Computed values

r2SCAN+rVV10 with HSE06 band edges run on Hg1 Na4 P2 (R-3m), Na on the Hg site (remark: further charges may be stable) finished: transition level above valence band (0/-1) = 0.66 eV, transition level below conduction band (0/-1) = 0.92 eV
DFT (r2SCAN) run on Cu1 Fe1 Ge2 Mn1(001) slab (Pmma), top layer half a plane of Cu, then Fe finished: surface energy = 1.41 J/m2